Crystal	Symmetry	Theory	Remark	low-frequency dielectric constant	experimental value
SrSnO3	R-3	r²SCAN	-	10.3	SrSnO3 (Pnma): static permittivity = 12 (ceramic)
Cs4Cu3F10	C2, monoclinic	r2SCAN and HSE06	-	7.0	-
dysprosium oxysulfate	C2/c, monoclinic	r²SCAN	-	12.8	-
ZnNiSnF6	P312, trigonal	r2SCAN+U and HSE06	-	17.7	-
Cu6TaNbS8	P-4m2, tetragonal	r²SCAN	-	6.3	-
K2P3	Fddd, orthorhombic	r2SCAN and r2SCAN+rVV10	-	7.4	-
14H-silicon carbide	-	r²SCAN	-	9.9	SiC (α, P63mc): static permittivity = 9.7 (static (0 Hz))
ZnMoF6	R-3, rhombohedral	r2SCAN+U and HSE06	-	6.9	-
scheelite-type zirconium silicate	-	r²SCAN	-	14.9	ZrSiO4 (zircon, I41/amd): static permittivity = 12 (293 K)
trirutile-type nickel tantalate	-	PBEsol+U	-	30.6	static permittivity = 25 (ceramic, microwave frequency)
orthorhombic lithium superoxide	-	r2SCAN and HSE06	-	6.7	-
BiMgIrO6	P-31c	r2SCAN and PBEsol+U	-	58.7	-
NiFeO(PO4)	Pnma, orthorhombic	r2SCAN+U and HSE06	-	9.9	-
β-barium tetraborate	-	r²SCAN	-	9.0	-
RbPrS2	R-3m, rhombohedral	r2SCAN and r2SCAN+rVV10	-	12.0	-
Ca3In2P4	Pnnm, orthorhombic	r²SCAN	-	19.4	-
CuSc5Se8	F-43m, cubic	r²SCAN	-	15.2	-
yttrium molybdate	P-421m, tetragonal	r²SCAN	-	8.2	-
rubidium trisulfide	Cmc21, orthorhombic	r2SCAN and r2SCAN+rVV10	-	6.3	-
copper(II) hexafluoroantimonate	P-1, triclinic	r2SCAN+rVV10 and HSE06	-	4.6	-
Fe3Si2O8	P21/c, monoclinic	r2SCAN+U and HSE06	-	10.9	-
NiAs-type manganese selenide	P63/mmc, hexagonal	r2SCAN and HSE06	-	21.7	MnSe (α, Fm-3m): static permittivity = 22.6 (infrared reflectivity dispersion analysis)
AgCoS2	R-3m, rhombohedral	r²SCAN	-	13.0	-
Ga4SnS7	Pc, monoclinic	r²SCAN	-	14.0	-
SrYAgS3	C2/m, monoclinic	r²SCAN	-	16.8	-
SrCaSi	Pnma, orthorhombic	r²SCAN	-	24.6	-
CoCl2·2H2O	C2/m, monoclinic	r2SCAN+U+rVV10 and HSE06	has imaginary modes	7.6	-
Ba2CuF6	Cmce, orthorhombic	r2SCAN and HSE06	-	10.9	-
Mg2InSbO6	R3, rhombohedral	r²SCAN	-	10.5	-
KLiTe	P4/nmm, tetragonal	r2SCAN and r2SCAN+rVV10	-	7.6	-
Ag2CuMnO4	P2/m, monoclinic	r2SCAN+U and HSE06	-	11.2	-
SrNi2O4	P21/m, monoclinic	r2SCAN+U and HSE06	-	10.7	-